Computed values

We ran r²SCAN+rVV10 on C8H5NO4 in Pna21 and found that its atomic volume is 9.9 Å³/atom.
We ran r2SCAN on KAuS5 in Ibam and found that its average volume of potassium atoms by Bader partitioning is 21.8 Å³, its average volume of gold atoms by Bader partitioning is 26.7 Å³ and its average volume of sulfur atoms by Bader partitioning is 26.2 Å³.